First-principles data

ligand dissociation step (cyclo[CCHCHCHCHCH])Ru(CHD)(ad) → cyclo[CCHCHCHCHCH](ad) + Ru(CHD)(ad) on the (0001) facet of Ru, chd: 1,3-cyclohexadiene by RPBE//rev-vdW-DF2 (remark: this method puts whole depositions too far uphill) => reaction energy (each species adsorbed separately) 0.13 eV
dissociation of adsorbed Al(Me-amd)Cl₂ into adsorbed AlCl₂ and adsorbed Me-amd on the Al/Sc-terminated (111) surface of Al₃Sc, Me-amd: N,N'-dimethylacetamidinate by r2SCAN+rVV10//rev-vdW-DF2 (remark: this method puts whole depositions too far uphill; a pose with a barely broken bond is lower) => reaction energy (each species adsorbed separately) -0.12 eV
otherwise Cl-covered Ge(001)-2×1, reaction SiH4(g) → SiH3* + H* (dissociative adsorption) at the two atoms of one dimer (bare Ge and bare Ge), 2.56 nm² cell by RPBE//r2SCAN+rVV10 (remark: not checked against measurements) => reaction energy (from the separated reactants to the product) -0.86 eV
the reaction CH3CH* → CH2CH* + H* on Si-terminated CoSi2(111) by r2SCAN+rVV10//rev-vdW-DF2 (remark: not checked against measurements) => reaction energy (each species adsorbed separately) -0.18 eV
SiH₃N(C(CH₃)(NCH₃))(CH₃)* → SiH₂N(C(CH₃)(NCH₃))(CH₃)* + H* on the Cu(111) surface by r2SCAN+rVV10//rev-vdW-DF2 (remark: not checked against measurements) => reaction energy (each species adsorbed separately) -0.60 eV
stepped 4H-SiC(0001) surface with bilayer steps, H-terminated except at the reaction site, reaction Si2H6(g) → SiH3* + SiH3* (dissociative adsorption) at two neighbouring atoms of a step's edge (bare C and bare C), surface supercell of 2.62 nm² by HSE06-D3(BJ)//r2SCAN+rVV10 (remark: not checked against measurements) => reaction energy (from the separated reactants to the product) -4.02 eV
the reaction HCHO* → CH2* + O* on Si-terminated IrSi(011) (axes b < a < c) by RPBE//rev-vdW-DF2 (remark: not checked against measurements) => reaction energy (each species adsorbed separately) 0.44 eV
amorphous HfO₂ film surface with an areal OH density of 6.7/nm², reaction O-H* + HfCp(NMe2)3 → O-Hf(C5H5)(NMe2)2* + HNMe2 (HfCp(NMe2)3 = (cyclopentadienyl)tris(dimethylamido)hafnium) at a full inhibitor layer of acetic acid (bound by AcOH + OH* → C2H3O2* + H2O; 6.7 per nm²), less one molecule per cell,, supercell area of 1.19 nm² by ωB97M-V//r2SCAN+rVV10 (remark: not checked against measurements; a surface atom is drawn up, over an unknown barrier; one patch of a glass that a learned potential made; other bonds change too) => reaction energy (from the separated reactants to the adsorbed products) -0.91 eV